Calculations on the (10-10) surface of Ca2Cu3 (P-3m1) (10.6 Å film) with vdW-DF-cx (remark: doubtful) yield a density of states within about 0.2 eV of the Fermi energy of 0.555 states/eV per atom.
Calculations on orthorhombic O6 Re1 W1 (Amm2, No. 38) with r2SCAN+rVV10 yield a density of states within about 0.2 eV of the Fermi energy of 0.253 states/eV per atom.
Calculations on Sc2ZnGa (Fm-3m) with WC yield a density of states within about 0.2 eV of the Fermi energy of 0.682 states/eV per atom and an average v_F of 3.064 10⁵ m/s.
With HSE06 hybrid DFT, we obtain for MgTi4Rh5 (P4/mmm) a density of states within about 0.2 eV of the Fermi energy of 0.624 states/eV per atom.
Calculations on the (010) surface of TiRu3Al2 (Cmmm) (19.0 Å film) with DFT-LDA yield a density of states within about 0.2 eV of the Fermi energy of 0.754 states/eV per atom.
With PBEsol+SOC, we obtain for the (110) surface of L10 CoNi (P4/mmm) (5.1 Å film) a density of states within about 0.2 eV of the Fermi energy of 1.582 states/eV per atom, a largest local magnetic moment (spin contribution) of 1.886 μ_B and a maximum magnitude of the site-projected orbital moment of 0.140 μ_B.
With DFT-LDA, we obtain for tetragonal Co1 Cu2 Pt1(1 0 0) (I4̄m2, No. 119) (5.5 Å film) a density of states within about 0.2 eV of the Fermi energy of 1.314 states/eV per atom, a DOS spin polarization near E_F of -71.98 % and a largest local magnetic moment (spin contribution) of 1.874 μ_B.
Calculations on trigonal Au2 C1 N1 V4(101̄0) (P3̄m1, No. 164) (7.6 Å film) with r2SCAN meta-GGA yield a density of states within about 0.2 eV of the Fermi energy of 0.743 states/eV per atom.
Calculations on tetragonal Mg3 Rh4 V1(1 1 0) (P4/mmm, No. 123) (10.8 Å film) with GGA-PBEsol yield a density of states within about 0.2 eV of the Fermi energy of 0.697 states/eV per atom and a largest local magnetic moment (spin contribution) of 0.000 μ_B.
Calculations on tetragonal Co1 Mo4 Ta5(1 1 0) (P4/mmm, No. 123) (6.8 Å film) with HSE06 hybrid DFT yield a density of states within about 0.2 eV of the Fermi energy of 0.658 states/eV per atom, a DOS spin polarization near E_F of -13.71 % and a largest local magnetic moment (spin contribution) of 1.879 μ_B.
With r2SCAN meta-GGA, we obtain for cubic Ag1 Pt1 Sc1 Zn1 (F4̄3m, No. 216) a density of states within about 0.2 eV of the Fermi energy of 0.473 states/eV per atom and an average v_F of 6.830 10⁵ m/s.
Calculations on a slab model of the (110) surface of Pt2 Rh1 Ti3 (about 8 Å thick ({110} on the underlying tetragonal axes)) with GGA-PBEsol yield a density of states within about 0.2 eV of the Fermi energy of 1.359 states/eV per atom.
Calculations on rhombohedral Cu2 Rh2 Zn3 (R3̄m, No. 166) with r2SCAN meta-GGA yield a density of states within about 0.2 eV of the Fermi energy of 0.416 states/eV per atom.
Calculations on the (100) surface of Pd8SnSb2 (C2/m) (13.8 Å film) with BEEF-vdW yield a density of states within about 0.2 eV of the Fermi energy of 0.434 states/eV per atom.
Calculations on orthorhombic Ag1 Ga1 Sc1(1 0 0) (Immm, No. 71) (4.5 Å film) with r2SCAN meta-GGA yield a density of states within about 0.2 eV of the Fermi energy of 0.888 states/eV per atom.
Calculations on the (11-20) surface of Pd2Cu7 (P-31m) (4.5 Å film) with DFT-LDA (remark: doubtful) yield a density of states within about 0.2 eV of the Fermi energy of 0.285 states/eV per atom.
With GGA-PBEsol, we obtain for a slab model of the (001) surface of Ag6 Au5 Ga1 (about 12 Å thick ({110} on the underlying tetragonal axes), with Cd for the outermost Ag) a density of states within about 0.2 eV of the Fermi energy of 0.307 states/eV per atom.
Calculations on a slab model of the (101̄0) surface of Au6 Ba1 Sr2 (about 7 Å thick ({11-20} on the underlying hexagonal axes), with Ag for the outermost Au) with GGA-PBEsol yield a density of states within about 0.2 eV of the Fermi energy of 0.336 states/eV per atom.
Calculations on trigonal Co1 Fe2 (P3̄m1, No. 164) with r2SCAN+rVV10 yield a density of states within about 0.2 eV of the Fermi energy of 0.346 states/eV per atom, a DOS spin polarization near E_F of -24.81 % and a largest local magnetic moment (spin contribution) of 2.947 μ_B.
Calculations on SrY2Ni4Ga2 (C2/m) with HSE06 hybrid DFT yield a density of states within about 0.2 eV of the Fermi energy of 0.435 states/eV per atom.
With r2SCAN+SOC, we obtain for rhombohedral Nb1 Ta6 (R3̄, No. 148) a density of states within about 0.2 eV of the Fermi energy of 1.325 states/eV per atom.
Calculations on tetragonal In1 Ni2 Pu2(1 0 0) (P4/mbm, No. 127) (3.5 Å film) with HSE06 hybrid DFT (remark: not the ground state) yield a density of states within about 0.2 eV of the Fermi energy of 0.537 states/eV per atom, a DOS spin polarization near E_F of 27.89 % and a largest local magnetic moment (spin contribution) of 4.785 μ_B.
With r2SCAN+rVV10, we obtain for orthorhombic Co1 Hf1 Si2(0 0 1) (Cmcm, No. 63) (13.6 Å film) a density of states within about 0.2 eV of the Fermi energy of 0.454 states/eV per atom.
With r2SCAN meta-GGA, we obtain for orthorhombic Ru6 Sb1 Ti5(0 0 1) (Immm, No. 71) (19.6 Å film) a density of states within about 0.2 eV of the Fermi energy of 0.493 states/eV per atom.